First-principles data

Within PBEsol, CaMgTi<sub>4</sub>O<sub>8</sub> (space group Amm2) is found to have a density of electronic states g(E) within roughly 0.4 eV on either side of the Fermi level of 0.415 states/eV per atom.

Sn5Se7 (space group C2/m) was studied in HLE17 (remark: doubtful: the average over energy may be far from the value at the Fermi level itself, and can even change the other way), where its density of electronic states g(E) within roughly 0.4 eV on either side of the Fermi level equals 0.288 states/eV per atom.